DFT results

| formula | system | functional | remark | minimum energy thermochemically required for the reaction at 0 K [eV] |
|---|---|---|---|---|
| gas-phase dissociative ionization e⁻ + SeMe(iPr) → SeMe⁺ + iPr + 2 e⁻ | - | r2SCAN-D4//ωB97X-D3(BJ) | not checked against measurements | 11.09 |
| gas-phase dissociative electron attachment e⁻ + AlH3(NEtMe2) → AlH2(NEtMe2) + H⁻ | - | ωB97M-V//ωB97X-D3(BJ) | not checked against measurements | 3.10 |
| dissociative electron capture by gaseous MoCl5(AsH3) to give MoCl4(AsH3)⁻ and atomic chlorine | - | ωB97M-V//ωB97X-D3(BJ) | not checked against measurements; far from the other functionals | -1.33 |
| the gas-phase dissociative electron attachment e⁻ + SO(OH)2 → S(OH)2⁻ + O | parent molecule: sulfurous acid | PBE0-D3(BJ)//ωB97X-D3(BJ) | not checked against measurements | 4.84 |
| the gas-phase dissociative electron attachment e⁻ + GeF(OH)2 → Ge(OH)2⁻ + F | - | CCSD(T)//ωB97X-D3(BJ) | not checked against measurements | 3.05 |
| gas-phase dipolar dissociation e⁻ + Ru(CO)3(OH2) → Ru(CO)2(OH2)⁻ + CO⁺ + e⁻ | - | B2GP-PLYP-D3(BJ)//ωB97X-D3(BJ) | not checked against measurements | 14.65 |
| gas-phase ion-pair formation e⁻ + CF3COF → CF3⁺ + FCO⁻ (much stretched) + e⁻ | parent molecule: trifluoroacetyl fluoride | CCSD(T)//ωB97X-D3(BJ) | not checked against measurements | 10.52 |
| electron ionization of gaseous VH with loss of a neutral hydrogen atom to leave V⁺ + 2e⁻ | - | r2SCAN-D4//ωB97X-D3(BJ) | not checked against measurements | 9.44 |
| the gas-phase dissociative electron attachment e⁻ + Fe(PF3) → Fe + PF3⁻ | - | PBE0-D3(BJ)//ωB97X-D3(BJ) | not checked against measurements; a ground state's spin is unsure | 0.48 |
| electron-impact ion-pair formation from gas-phase Sc(SH)3 yielding Sc(SH)2⁺ and SH⁻ | - | PBE0-D3(BJ)//ωB97X-D3(BJ) | not checked against measurements | 8.40 |
| dissociative attachment (e + N(OH) → OH⁻ + N, gas phase) | - | B2GP-PLYP-D3(BJ)//ωB97X-D3(BJ) | not checked against measurements | 1.24 |
| the gas-phase dissociative electron attachment e⁻ + Ge(SH)2 → Ge(SH)⁻ + SH | - | B2GP-PLYP-D3(BJ)//ωB97X-D3(BJ) | not checked against measurements | 2.34 |